Computed values

| Compound | Case | Functional | Average length of the bonds undergoing the stretching vibration [Å] |
|---|---|---|---|
| OH-terminated α-cristobalite SiO2(101) with 4.9 single Si-OH groups per nm² | band of the O-H stretch of hydrogen-bonded OH bonded to Ge (mixed with the O-H stretch of hydrogen-bonded OH bonded to Si; the lower in wavenumber of 2 such; one mode per cell) at the reacting site before the step Ge-O-H* + Hf(NMe2)4 → Ge-O-Hf(NMe2)3* + HNMe2 (earlier: GeCl4 binds at O-H and loses Cl as HCl, then H2O replaces the grafted group's Cl with OH, releasing HCl (three times)), supercell cross-section 1.6 nm² | GGA-PBEsol | 1.009 |